compound & space group & functional & remark & result \\
\hline
hexagonal ordered Mo$_2$In$_{0.5}$Al$_{0.5}$C & P$\bar{6}$m2 & DFT-r2SCAN & - & formation energy -0.1 eV per atom \\
triclinic C$_{10}$H$_{12}$F$_6$FeN$_4$O$_6$S$_2$ & P$\bar{1}$ & r²SCAN+rVV10 & - & 44 component of the elastic stiffness tensor in Voigt notation 6.6 GPa; 55 component of the elastic stiffness tensor in Voigt notation 9.2 GPa; 66 component of the elastic stiffness tensor in Voigt notation 6.6 GPa; 14 component of the elastic stiffness tensor in Voigt notation -0.3 GPa; 15 component of the elastic stiffness tensor in Voigt notation -1.4 GPa; 16 component of the elastic stiffness tensor in Voigt notation -2.1 GPa \\
orthorhombic Y$_2$IrSi$_3$ & Fmmm & DFT-r2SCAN & - & bare Drude plasma energy 2.57 eV; lowest principal unscreened plasma frequency 2.23 eV; lowest volume plasmon energy E$_p$ 16.98 eV; solar absorptance of an opaque sample 53 %; VLT (10 nm film) 27 %; hyperbolic spectral bandwidth Δ(ħω) 0.00 eV \\
cubic CaBi$_4$Cu$_3$O$_{12}$ & Im$\bar{3}$ & r²SCAN+U & - & cell volume per atom 13 Å³/atom \\
PbSnTe2 & R-3m & DFT-HSE06 & - & calculated E$_g$ 0.7 eV \\
triclinic C$_{13}$H$_{10}$Br$_2$FNO & P$\bar{1}$ & r²SCAN+rVV10 & - & bulk modulus divided by modulus of rigidity 3.31; v$_l$ 3.00 km/s; v$_t$ 1.39 km/s; average sound velocity 1.57 km/s; Debye temperature T$_D$ 206 K; minimum lattice thermal conductivity 0.62 W m-1 K-1 \\
hexagonal Ti$_6$VSb$_2$ & P$\bar{6}$2m & DFT-r2SCAN & metallic, and in good metals electrons carry most of the heat & bulk modulus divided by modulus of rigidity 2.50; v$_l$ 5.41 km/s; v$_t$ 2.76 km/s; average sound velocity 3.09 km/s; Debye temperature T$_D$ 352 K; minimum lattice thermal conductivity 0.89 W m-1 K-1 \\
AuSb2Xe2F12 & P-1 & r²SCAN+rVV10 & - & average gold spin moment with its induced spin polarisation included 1 μB \\
TlPF6 & R-3m & DFT-r2SCAN & - & calculated E$_g$ 6.4 eV \\
La2Ni4AgSn3 & P-4m2 & DFT-r2SCAN & - & unscreened plasma frequency 3.77 eV; root-mean-square Fermi velocity 3.86 ×10⁵ m/s; ρ$_{0λ}$ product 14.5 ×10⁻¹⁶ Ω m²; ω$_p$,min 2.80 eV; largest principal plasma frequency 4.17 eV; ρ × λ (best axis) 11.9 ×10⁻¹⁶ Ω m² \\
monoclinic NiCoS$_4$ & P2$_1$/c & DFT-r2SCAN & - & bulk modulus B$_0$ 104 GPa \\
trigonal Mg$_2$Hf$_4$CN & P$\bar{3}$m1 & DFT-r2SCAN & - & principal EFG component V$_{zz}$ at the N site -0.61 ×10²¹ V/m²; (V$_{xx}$ − V$_{yy}$)/V$_{zz}$ at the N site 0.00; absolute value of eQV_zz/h at the nitrogen nucleus 0.302 MHz; highest ν$_{NQR}$(N) 0.227 MHz \\
RbAsSeO6 & P312 & DFT-r2SCAN & - & Se–O nearest-neighbor distance 1.81 Å; As–O nearest-neighbor distance 1.84 Å; Rb–O nearest-neighbor distance 2.86 Å \\
cubic SrLa$_3$Mn$_4$O$_{12}$ & Im$\bar{3}$m & r²SCAN+U & - & average net Bader charge per Sr atom 1.63 e; average net Bader charge per La atom 2.17 e; average net Bader charge per Mn atom 1.86 e; average net Bader charge per O atom -1.30 e \\
orthorhombic Sc$_2$CoNiIn$_4$ & Amm2 & DFT-r2SCAN & - & Co–In nearest-neighbor distance 2.62 Å; Ni–In nearest-neighbor distance 2.62 Å; Sc–Ni nearest-neighbor distance 2.81 Å; Sc–Co nearest-neighbor distance 2.87 Å \\
orthorhombic CuSbOS & Pbcm & DFT-r2SCAN & - & O 2p PDOS per atom integrated over occupied states 5.0; VBM-referenced center of mass of the occupied O 2p partial DOS -5.70 eV; S 3p PDOS per atom integrated over occupied states 4.8; VBM-referenced center of mass of the occupied S 3p partial DOS -3.98 eV \\
monoclinic Eu(OH)I & C2/m & r²SCAN+U & - & average europium spin moment with its induced spin polarisation included 6.98 μB \\
tetragonal Y$_5$Ir$_2$Sn & I4/mcm & DFT-r2SCAN & - & unscreened plasma frequency 2.26 eV; root-mean-square Fermi velocity 2.30 ×10⁵ m/s; ρ$_{0λ}$ product 24.9 ×10⁻¹⁶ Ω m²; spin polarization of the current -15 % \\
LiIO3 & P42/n & r²SCAN shifted to the HSE06 gap & - & photon energy hν at the 1 per micron onset of direct absorption 5.32 eV; calculated onset energy in excess of the band gap E$_g$ 0.12 eV; photon energy hν at the 10 per micron onset of direct absorption 5.49 eV; α at 589 nm (direct transitions only) 0.00 per μm; ideal solar conversion efficiency of a 0.5 micron thick PV cell without phonon-assisted absorption 0.0 % \\
orthorhombic Hg$_5$O$_4$Cl$_2$ & Ibam & DFT-r2SCAN & - & Hg–O nearest-neighbor distance 2.04 Å; Hg–Cl nearest-neighbor distance 2.95 Å \\
cubic CaMgHgPb & F$\bar{4}$3m & DFT-HSE06 & - & calculated E$_g$ 0.0 eV \\
cubic ScAgZnAl & F$\bar{4}$3m & DFT-r2SCAN & - & bulk modulus B$_0$ 100 GPa \\
C22H14F2 & P-1 & r²SCAN+rVV10 & - & cell volume per atom 10 Å³/atom \\
triclinic C$_6$H$_{18}$MnN$_4$Se$_3$Sn & P$\bar{1}$ & r²SCAN+rVV10 & - & hole mass parallel to the c-axis 5.0 m₀ \\